DFT results

## zinc-blende carborundum, La_{Si}, neutral, 1 unpaired electron
PBEsol (partly with r2SCAN force constants) + T-matrix and Boltzmann transport results
remark: the same calculation in r2SCAN missed its lab check; leaves out scattering by the defect's spin or reorientation; may not be converged in the phonon mesh; rough, as it's largely extrapolated to long waves; from a small supercell, whose images affect the defect strongly; sensitive to a small gap between the defect's levels
lattice part of the thermal conductivity at 300 K with 1 × 10²¹ defects per cm³: 25.6 W/mK